Simulation summary

Task: estimate the r2SCAN meta-GGA result for an isolated sheet of In2TeSe.
Answer: ΔEf -0.55 eV atom⁻¹

Task: estimate the DFT (PBE) result for Hf6W6BiSb3 (R3).
Answer: ΔEf 0.14 eV atom⁻¹

Task: estimate the DFT (PBEsol) result for MnAu4 (I4/m).
Answer: ΔEf -0.07 eV atom⁻¹

Q: What does r²SCAN+rVV10+SOC give for SnPtS2Se2 (C2/m) (remark: doubtful: it includes the strain energy of another functional's geometry)?
A: The ΔEf is -0.47 eV atom⁻¹.